Calculated properties

Calculations on Al-doped polar orthorhombic ZrO2 (Pca2₁) with Al on 6.25% of cation sites and charge-compensating vacancies on 1.56% of O sites (coherently strained (001) film, -1% biaxial, disorder represented by one Zr30Al2O63 quasirandom cell, single ferroelectric domain, 1-axis long, 3-axis parallel to the fluorite-referenced polarization) with PBEsol (remark: not checked against measurements) yield an e33 of -1.01 C/m², an e31 of -0.82 C/m², an e32 of -1.83 C/m², an e15 of -0.17 C/m² and an e24 of 1.09 C/m².
Calculations on an In atom (neighbours O at 2.15, 2.25, 2.26, 2.39 and 2.45 Å; nearest metal Ga at 3.10 Å; 1.84 Å from the defect) with the most spin in its sphere at an O vacancy (charge +1; the missing O was bonded to 3 In; nearest metals In at 1.8 Å, In at 2.3 Å, In at 2.4 Å, Ga at 2.9 Å and Ga at 3.5 Å) in a-InGaZnO4 (cooling rate 3 K/ps) with LAK on r²SCAN geometries (remark: a learned potential made the glass; it may ionize in a larger cell; this form is never the stable one in HSE06) yield an atomic s spin population ρs in the PAW sphere of 0.149 electrons, a p-orbital spin population in the atom's PAW sphere of 0.058 electrons and a d spin density integrated over the atom's PAW sphere of 0.000 electrons.
With r²SCAN+rVV10, we obtain for the reaction [C5H7O2]* + Ru(tmm)(CO)3 → [C5H7O2]Ru(tmm)(CO)2* + CO (Ru(tmm)(CO)3 = tricarbonyl(trimethylenemethane)ruthenium) at a full inhibitor layer of acetylacetone (enol) (bound by Hacac + OH* → C5H7O2* + H2O; 2.8 per nm²), less one molecule per cell, on wurtzite CoO(0001) with 5.7 bridging OH per nm² (a model of cobalt's native oxide) (1.40 nm² cell) a d(Ru–O) of the reacting pair at the TS of 2.95 Å and a d(Ru–C) of the reacting pair at the TS of 3.35 Å.
With ωB97X-D3(BJ), we obtain for gaseous Zn(OEt)⁺ (singlet, cation of: ethoxozinc) (remark: the ion is at best metastable) a net Hirshfeld charge on the Zn atom of 0.99 e and an ethoxide ligand charge (Hirshfeld) of 0.01 e.
With r²SCAN on r²SCAN+rVV10 geometries, we obtain for the adsorbed product of the step OH* + EtSH → SEt* + H2O on hydroxylated MgO(111), with 13.1 bridging OH per nm² (coverage 1.09 per nm²) (remark: the product may have lower forms) a ΔE_vac (adsorbate-covered minus adsorbate-free surface) of 1.18 eV.
With r²SCAN+rVV10, we obtain for the reaction H* + H* → H2(g) (recombinative desorption) at neighbouring atoms of two dimers in one row (Si-H and Si-H) on hydrogen-passivated silicon (001) 2×1 surface with one buried C atom just under the reaction site (2.36 nm² supercell) (remark: this method missed its lab check on barriers) an activation energy of 2.71 eV and a reverse barrier from the adsorbed products of 0.39 eV.
Calculations on wurtzite GaN with Ca on 6.25% of the cation sites and compensating vacancies on 2.08% of the N sites (stress-free, one quasi-random Ga45Ca3N47 cell, single domain) with r²SCAN+rVV10 (remark: this method missed its lab check) yield a piezo coefficient d33 of 4.3 pm/V, a piezo coefficient d31 of -1.9 pm/V, a piezo coefficient d15 of -3.8 pm/V and a film piezoelectric modulus d33,f under substrate clamping, along c of 3.25 pm/V.
With ωB97M-V//ωB97X-D3(BJ), we obtain for the gas-phase ion-pair formation e⁻ + GeH3(OtBu) → GeH2(OtBu)⁺ + H⁻ + e⁻ (remark: not checked against measurements) an Eth (thermochemical, 0 K) of 9.64 eV.